First-principles data

PBE run on CeRh (space group Pm-3m), (110) surface finished: work function = 2.82 eV
r²SCAN+rVV10 run on La2RuIr(001) slab (space group I4/mmm, No. 139) finished: work function = 2.52 eV